{"formula": "AgScS2", "sg": "R-3m", "xc": "DFT-HSE06", "calculated least direct gap [eV]": 2.93}